Calculated properties

a single Na adatom on Pd(100)
functional: DFT-PBEsol
distance to the nearest Pd atom (at its lowest site): 2.94 Å
height above the clean surface's outermost atom (at its lowest site): 2.22 Å
Bader charge (at its lowest site): 0.82 e
magnitude of its Hirshfeld spin moment (at its lowest site): 0.00 μB